First-principles data

- cubic SrTiO3 in Pm-3m, Au on Ti's site: DFT-r2SCAN Bader charge on Au for defect charge state q = +1 1.76 e, Bader charge on Au for defect charge state q = 0 1.52 e, Bader charge on Au for defect charge state q = -3 0.42 e
- aqueous [Ca(C3H2O4)(OH)(H2O)5]⁻, capped trigonal prismatic, singlet, ligand bound by 1 carboxyl O; ligand, in any protonation state: malonate: ωB97M-V/SMD//B3LYP-D4 with no outer waters Wiberg index of the calcium–carboxyl oxygen bond 0.07, Ca-OH bond order (Wiberg) 0.05, lowest Ca–OH2 Wiberg bond index 0.05, largest Ca–water Wiberg bond order 0.06